Calculated properties

BaTmCuFeO5 (P4mm), element: Cu
functional: PBEsol+U+V (U and V by linear response)
remark: 4f moments left out
largest moment of an atom by PBEsol+U+V: 3.65 μB

srilankite ZrTi2O6
functional: r2SCAN+U
net magnetic moment: 0.0 μB per atom